Simulation summary

HSE06 with spin-orbit coupling where it matters, at 300 K predicts that Zn2SnON2 (space group I-4m2) has a m*_DOS,h (HSE06) of 2.58 m0.

HSE06 with spin-orbit coupling where it matters, at 300 K gives litharge (PbO) a m*_DOS,h (HSE06) of 3.31 m0.

HSE06 with spin-orbit coupling where it matters, at 300 K predicts that Ga3Cd7Sb3S7 (space group No. 25) (carriers: holes) has a m*_DOS,h (HSE06) of 0.46 m0.

HSE06 with spin-orbit coupling where it matters, at 300 K predicts that tetragonal scheelite BiVO4 (space group I41/a) has a m*_DOS,h (HSE06) of 4.19 m0.

HSE06 with spin-orbit coupling where it matters, at 300 K gives chalcopyrite ZnSiAs2 (space group No. 122) (carriers: holes) a m*_DOS,h (HSE06) of 0.34 m0.

HSE06 with spin-orbit coupling where it matters, at 300 K predicts that InYO2 (space group No. 160) has a m*_DOS,h (HSE06) of 3.19 m0.

HSE06 with spin-orbit coupling where it matters, at 300 K gives Lu4C3 (space group I-43d) (carriers: holes) a m*_DOS,h (HSE06) of 0.43 m0.